DFT results

Sn5SiGe6 [P3m1]
functional: DFT (LDA)
DOS near EF (about ±0.4 eV): 0.079 states/eV per atom

Ga2Al2N3P [Cm], +2% uniaxial deformation along [001]
functional: DFT-PBEsol
volume per atom: 13 Å³ per atom

intermetallic CdSc2Zr [P4/mmm]
functional: WC
remark: doubtful
avg. Fermi velocity vF: 2.275 10⁵ m/s

AlGaSSe2 [Imm2]
functional: PBEsol0
calculated VBM–CBM gap: 3.5 eV

intermetallic RuCu5Al [R3m]
functional: DFT-PBEsol
heat of formation: 0.1 eV atom⁻¹

Ir2HgGa [Pm-3m]
functional: DFT-r2SCAN
remark: doubtful: two programs disagree under PBEsol
energy difference ΔE with respect to the Fm-3m ordered configuration: -108.1 meV/atom

Zr2MnIr2CoAl2 [P-4m2]
functional: MACE-MPA-0 (machine-learned potential)
lowest optical phonon frequency at Γ (imaginary shown as negative): 92.36 cm⁻¹

calcium gold oxide (Ca4AuO5) [I4/m]
functional: SCAN+rVV10
DOS near EF (about ±0.2 eV): 0.422 states/eV per atom